Computed values

Compound  System  Method  Remark  Quadrupole coupling C_Q of ¹⁷O [MHz]
amorphous InGaZnO4 of low density (5.53 g/cm³)  O atom (bonded to 2 In and 1 Ga; 2.93 Å from the defect) at an O vacancy holding one H (charge -1; as H on metal; the missing O was bonded to 2 In and 1 Zn; nearest metals Zn at 1.7 Å, In at 1.7 Å, In at 2.3 Å, Zn at 3.2 Å and In at 3.3 Å)  HSE06 on r2SCAN geometries  such values missed their lab check; a learned potential made the glass; metals trap two of the electrons, and in HSE06 such forms are almost never as stable as charge +1  4.39